DFT results

Formula	Case	Method	Remark	Result
Ge(100)-(2×1), with one Br on each dimer atom	etch step (*Ge)2(*GeBr)GeBr + HF(g) → (*Ge)2GeBrF + *GeHBr (HF breaking the Ge-Ge dimer bond), 1.28 nm² cell	transition-state theory on RPBE//r²SCAN+rVV10	r2SCAN+rVV10 missed its lab check on barriers	decadic logarithm of the barrier-crossing frequency per vacant site in s⁻¹ from the gas at 1 Torr and 25 °C -32.2; decadic logarithm of the barrier-crossing frequency per vacant site in s⁻¹ from the gas at 1 Torr and 250 °C -17.2; decadic logarithm of the barrier-crossing frequency per vacant site in s⁻¹ from the gas at 1 Torr and 600 °C -9.0
Si$_{0.5}$Ge$_{0.5}$(100) with Si–OH and Ge–H on every dimer, alternating between the two sides of the row	etch step (*GeH)(*Si)2Si(OH) + HF(g) → (*GeH)(*Si)2SiF + H2O(g) (HF replacing OH), attack on the 1.66 Å bond of Si, initial distances to O, Si, Si and Ge of 1.66, 2.35, 2.36 and 2.47 Å respectively, 1.22 nm² slab cell	transition-state theory on rev-vdW-DF2//r²SCAN+rVV10	r2SCAN+rVV10 missed its lab check on barriers; one random arrangement of the alloy	decadic logarithm of the barrier-crossing frequency per vacant site in s⁻¹ from the gas at 1 Torr and 250 °C -1.7; decadic logarithm of the barrier-crossing frequency per vacant site in s⁻¹ from the gas at 1 Torr and 600 °C -0.1; decadic logarithm of the barrier-crossing rate constant in s⁻¹ from the adsorbed state at 25 °C -5.1; decadic logarithm of the barrier-crossing rate constant in s⁻¹ from the adsorbed state at 250 °C 2.2; decadic logarithm of the barrier-crossing rate constant in s⁻¹ from the adsorbed state at 600 °C 6.1
Si(100)-(2×1), with one H on each dimer atom	reaction Si-H* + Si3H8 → Si-SiH2(SiH3)* + SiH4 (ligand exchange on a hydrogen-ended surface), 1.18 nm² cell	transition-state theory on HSE06-D3(BJ)//r²SCAN+rVV10	not checked against measurements	log10 of the number of barrier crossings per second per free site from the gas at 1 Torr and 100 °C -21.2; log10 of the number of barrier crossings per second per free site from the gas at 1 Torr and 200 °C -16.7; log10 of the number of barrier crossings per second per free site from the gas at 1 Torr and 300 °C -13.8; log10 of the number of barrier crossings per second per free site from the gas at 1 Torr and 400 °C -11.7; decadic logarithm of the unimolecular rate constant (s⁻¹) for reaction of the adsorbed complex at 100 °C -17.6; decadic logarithm of the unimolecular rate constant (s⁻¹) for reaction of the adsorbed complex at 200 °C -11.4
clean GaAs(110) under +3.0% biaxial strain	reaction PH3(g) → PH2* + H* (dissociative adsorption; PH2 goes to the Ga atom and H to the As atom) at two bonded surface atoms (bare Ga and bare As), cell cross-section 1.44 nm² parallel to the surface	transition-state theory on ωB97M-V//r²SCAN+rVV10	r2SCAN+rVV10 missed its lab check on barriers	log10 of the number of barrier crossings per second per free site from the gas at 1 Torr, 400 °C -3.6; log10 of the number of barrier crossings per second per free site from the gas at 1 Torr, 550 °C -2.5; log10 of the number of barrier crossings per second per free site from the gas at 1 Torr, 700 °C -1.6; log k (base 10, s⁻¹) referenced to the adsorbed state, T = 400 °C 1.2; log k (base 10, s⁻¹) referenced to the adsorbed state, T = 550 °C 3.3; log k (base 10, s⁻¹) referenced to the adsorbed state, T = 700 °C 4.7